Calculated properties

Formula; Case; Theory; Result
homogeneous gas reaction in which Ir(CH2CHCH2)(CO)2 oxidatively adds SiH4 to afford IrH(CH2CHCH2)(SiH3)(CO)2; -; ωB97X-D3(BJ); "Hirshfeld atomic charge on iridium in reactant 1 0.00 e; reacting Si-H bond distance in reactant 2 1.48 Å; MBO of the reacting Si–H bond in reactant 2 0.96; Hirshfeld charge of the silicon atom in the second reactant 0.29 e"
gas-phase oxygen transfer Ir(hfac)(CO)2 + N2O → IrO(hfac)(CO)2 + N2; hfac: hexafluoroacetylacetonate; ωB97X-D3(BJ); "Hirshfeld atomic charge on iridium in reactant 1 0.10 e; reacting N-O bond distance in reactant 2 1.18 Å; MBO of the reacting N–O bond in reactant 2 1.74; Hirshfeld charge of the reacting N atom in the second reactant 0.22 e"